| crystal | system | functional | remark | result |
|---|---|---|---|---|
| reaction Ni(EtCp)2* → Ni(cyclo[C(CHCH3)CHCHCHCH])(EtCp)* + H* on Ni/Si-terminated NiSi(111) precovered with 3.9 CH3 per nm² | simulation cell of 1.54 nm² in the surface plane | harmonic transition-state theory on optB88-vdW//rev-vdW-DF2 | the same calculation in rev-vdW-DF2 missed its lab check on clean surfaces' barriers; any barrier to entering the layer is left out; may be too fast, as any rise to the separated fragments isn't counted | log10 of the reactive sticking probability at 300 °C, assuming no blocking by the layer -0.2 |
| the reaction SiH2Cl2* → SiH2Cl* + Cl* on Si-terminated NiSi2(111) precovered with 7.8 CO per nm² | 1.15 nm² cell | harmonic transition-state theory on r²SCAN+rVV10//rev-vdW-DF2 | the same calculation in rev-vdW-DF2 missed its lab check on clean surfaces' barriers; the layer has a lower arrangement that the search missed; counts from the reactant's rearranged layer; the top may be too high, as its layer is in a higher form than the reactant's; the layer is metastable | log10 of the reactive sticking probability at 300 °C, assuming no blocking by the layer -5.1 |
| dissociation of adsorbed SiH3N(CH3)2 into SiH2N(CH3)2* and H* on the Ru/Si-terminated (110) surface of CsCl-type RuSi at a Cl precoverage of 7.2 nm⁻² | simulation cell of 0.97 nm² in the surface plane | harmonic transition-state theory on optB88-vdW//rev-vdW-DF2 | the same calculation in rev-vdW-DF2 missed its lab check on clean surfaces' barriers; the barrier may be too high, as the path starts above the reactants' lowest state; the surface itself rearranges; the layer rearranges into a higher form than its reference, and a lower one may exist; may be too fast, as any rise to the separated fragments isn't counted | log10 of the reactive sticking probability at 300 °C, assuming no blocking by the layer -0.2 |
| reaction Ni(tmeda)Cl2* → NiCl2* + tmeda* on Al/Ni-terminated NiAl(110) precovered with 21.9 Ni per nm² | 1.64 nm² cell, tmeda: tetramethylethylenediamine | harmonic transition-state theory on r²SCAN+rVV10//rev-vdW-DF2 | the same calculation in rev-vdW-DF2 missed its lab check on clean surfaces' barriers; may include the slab's own magnetism; the path may rise further; only an estimate, as no saddle converged; may be too fast, as any rise to the separated fragments isn't counted; may be bound too weakly, as this method favours another spin | log10 γ at 300 °C, γ = reaction probability per gas-surface collision 0.0 |
| reaction MoH2Cp2* → MoHCp2* + H* on Si-terminated tetragonal MoSi2(112) precovered with 4.8 I per nm² | simulation cell of 1.65 nm² in the surface plane | harmonic transition-state theory on rev-vdW-DF2 | this method missed its lab check on clean surfaces' barriers; the surface itself rearranges; the layer rearranges into a higher form than its reference, and a lower one may exist; any barrier to entering the layer is left out; may be too fast, as any rise to the separated fragments isn't counted | log10 of the reactive sticking probability at 300 °C, assuming no blocking by the layer -2.5 |
| reaction Pt(CH3)3(Cp)* → Pt(CH3)2(Cp)* + CH3* on Si-terminated PtSi(011) (axes b < a < c) precovered with 17.7 Pt per nm² | simulation cell of 1.58 nm² in the surface plane | harmonic transition-state theory on r²SCAN+rVV10//rev-vdW-DF2 | the same calculation in rev-vdW-DF2 missed its lab check on clean surfaces' barriers; the barrier may be far too high, as the path may not begin at the reactant's lowest pose; may be too fast, as any rise to the separated fragments isn't counted | log10 γ at 300 °C, γ = reaction probability per gas-surface collision 0.0 |
| scission of Si3H8* into SiH3SiH2* and SiH3* on Si-terminated TiSi2 (111) in the C54 structure, precovered with 10.3 CH3 per nm² | simulation cell of 1.36 nm² in the surface plane | harmonic transition-state theory on rev-vdW-DF2 | this method missed its lab check on clean surfaces' barriers; the layer has a lower arrangement that the search missed; the surface itself rearranges; may include a further rebuilding of the surface; only an estimate, as no saddle converged | log10 of the reactive sticking probability at 300 °C, assuming no blocking by the layer -25.2 |
| the reaction RhH(CO)4* → Rh(CO)4* + H* on Rh(111) precovered with 7.9 O per nm² | 1.01 nm² cell | harmonic transition-state theory on rev-vdW-DF2 | this method missed its lab check on clean surfaces' barriers; the layer rearranges into a higher form than its reference, and a lower one may exist; the search may have missed a lower arrangement of the layer; the saddle is mainly another motion than the bond's breaking; may be too fast, as any rise to the separated fragments isn't counted | log10 of the reactive sticking probability at 300 °C, assuming no blocking by the layer 0.0 |